| formula | system | theory | remark | result |
|---|---|---|---|---|
| α-cristobalite SiO2(101) with 4.9 single silanols per nm² | etch step (*O)3SiF + HF(g) + MeOH(g) → (*O)2SiF2 + *OH + CH3OH(g) (HF breaking the Si-O back bond, with MeOH as the proton's relay), 1.63 nm² cell | HSE06-D3(BJ)//r2SCAN+rVV10 with a ωB97M-V cluster correction | r2SCAN+rVV10 missed its lab check on barriers; a better way to the gas may need less | overall barrier (largest rise from any state to a later one, desorption included) 1.60 eV |
| Si(111) terminated with one Cl per outermost Si atom | etch step (*Si)SiCl3 + *Si-Cl → *Si-*Si + SiCl4(g), where the two that stay were already bonded before the step (SiCl4 leaving, with a neighbour's Cl; once the site has reacted with 2 HCl), 1.15 nm² slab cell | rev-vdW-DF2//r2SCAN+rVV10 | r2SCAN+rVV10 missed its lab check on barriers; a better way to the gas may need less; includes the strain of a crowded layer | overall barrier (largest rise from any state to a later one, desorption included) 0.56 eV |
| nitrogen diffusion from below toward the Rh(111) surface | N_sub → N_ads at 1.8 atoms nm⁻², minimum-energy sites, subsurface site taken within the first 2.15 Å | BEEF-vdW on rescaled rev-vdW-DF2 geometries | - | overall barrier (without zero-point energy) 0.08 eV |
| fluorinated m-HfO₂(1̄11), F areal density 18.3 × 10¹⁴ cm⁻² | ligand transfer F* + TiCl4 → Cl* + TiFCl3, which hands Cl to a top Hf atom (originally bonded to 5 F and 3 O; already with 1 Cl in place of as many F), 1.31 nm² slab cell | HSE06-D3(BJ)//r2SCAN+rVV10 | r2SCAN+rVV10 missed its lab check on barriers; the ligand ends on another atom; the saddle may be that of another motion; the starting surface has a lower form; the surface is metastable, as it has a lower form | overall barrier (largest rise from any state to a later one, desorption included) 0.71 eV |